Computed values

Formula; Space group; Functional; Result
hexagonal Ge1 Ni2 Si1 Y2; P-6m2, No. 187; PET-OMat-S (machine-learned potential); "Hill-averaged shear modulus GH 27.97 GPa; Hill Young's modulus EH 75.55 GPa; stiffness matrix element C11 171.5 GPa; stiffness matrix element C12 90.00 GPa; stiffness matrix element C13 89.05 GPa; stiffness matrix element C33 72.84 GPa"
rhombohedral Au1 Ba2 F1 O2; R-3m, No. 166; r²SCAN; "Hill-averaged shear modulus GH 11.35 GPa; Hill Young's modulus EH 31.49 GPa; stiffness matrix element C11 84.88 GPa; stiffness matrix element C12 57.16 GPa; stiffness matrix element C13 42.07 GPa"